{"formula": "monoclinic HfO2", "case": "In_{Hf}–Nb_{Hf}, q = -1, S = 1/2, approximately C1 symmetry", "xc": "PBEsol on HSE06 geometries", "combined contribution of all hafnium atoms to the net spin magnetisation [electrons]": 0.08, "combined contribution of all indium atoms to the net spin magnetisation [electrons]": 0.01, "combined contribution of all niobium atoms to the net spin magnetisation [electrons]": 0.68, "combined contribution of all oxygen atoms to the net spin magnetisation [electrons]": 0.23}
{"formula": "quartz (SiO2)", "sg": "P3221", "case": "Hf_{Si}–P_{Si}, q = 0, S = 1/2, approximately C1 symmetry", "xc": "DD-PBE0 on HSE06 geometries", "remark": "this charge is never the stable one", "combined contribution of all hafnium atoms to the net spin magnetisation [electrons]": 0.00, "combined contribution of all oxygen atoms to the net spin magnetisation [electrons]": 0.41, "combined contribution of all phosphorus atoms to the net spin magnetisation [electrons]": 0.56, "combined contribution of all silicon atoms to the net spin magnetisation [electrons]": 0.02}
{"formula": "monoclinic ZrO2", "case": "Hf_{Zr}–Mg_{Zr}, q = -1, S = 1/2, approximately C1 symmetry", "xc": "DD-PBE0 on HSE06 geometries", "remark": "this charge is never the stable one", "combined contribution of all hafnium atoms to the net spin magnetisation [electrons]": -0.01, "combined contribution of all magnesium atoms to the net spin magnetisation [electrons]": 0.00, "combined contribution of all oxygen atoms to the net spin magnetisation [electrons]": 1.03, "combined contribution of all zirconium atoms to the net spin magnetisation [electrons]": -0.02}
{"formula": "ZrHfO4", "sg": "Pc", "case": "Si_{Hf}–O_{i}, polar orthorhombic phase, alternating Hf/Zr (001) layers, charge state +1, S = 1/2, approximately C1 symmetry", "xc": "PBEsol on HSE06 geometries", "remark": "this charge is never the stable one", "combined contribution of all hafnium atoms to the net spin magnetisation [electrons]": 0.01, "combined contribution of all oxygen atoms to the net spin magnetisation [electrons]": 0.99, "combined contribution of all silicon atoms to the net spin magnetisation [electrons]": 0.00, "combined contribution of all zirconium atoms to the net spin magnetisation [electrons]": 0.00}
{"formula": "HfSiO4", "sg": "I41/amd", "case": "La on Hf's site next to P on Si's site, charge +1, spin 1/2, about C2v symmetry", "xc": "r2SCAN on HSE06 geometries", "remark": "not a gapped ground state in this method", "combined contribution of all hafnium atoms to the net spin magnetisation [electrons]": -0.03, "combined contribution of all lanthanum atoms to the net spin magnetisation [electrons]": 0.02, "combined contribution of all oxygen atoms to the net spin magnetisation [electrons]": 1.02, "combined contribution of all phosphorus atoms to the net spin magnetisation [electrons]": 0.00, "combined contribution of all silicon atoms to the net spin magnetisation [electrons]": -0.02}
{"formula": "bixbyite In2O3", "sg": "Ia-3", "case": "Hf on In's site next to Zn on In's site, charge +1, spin 1/2, on the In site with 6 O at a mean 2.19 Å and the In site with 6 O at a mean 2.19 Å, about C1 symmetry", "xc": "DD-PBE0 on HSE06 geometries", "remark": "a lower, rearranged state exists", "combined contribution of all hafnium atoms to the net spin magnetisation [electrons]": 0.00, "combined contribution of all indium atoms to the net spin magnetisation [electrons]": -0.02, "combined contribution of all oxygen atoms to the net spin magnetisation [electrons]": 1.01, "combined contribution of all zinc atoms to the net spin magnetisation [electrons]": 0.01}
{"formula": "β-Si3N4", "sg": "P63/m", "case": "Hf_{Si}–P_{Si}, q = 0, S = 1/2, approximately C1 symmetry", "xc": "DD-PBE0 on HSE06 geometries", "remark": "this charge is never the stable one", "combined contribution of all hafnium atoms to the net spin magnetisation [electrons]": 0.37, "combined contribution of all nitrogen atoms to the net spin magnetisation [electrons]": 0.30, "combined contribution of all phosphorus atoms to the net spin magnetisation [electrons]": 0.02, "combined contribution of all silicon atoms to the net spin magnetisation [electrons]": 0.30}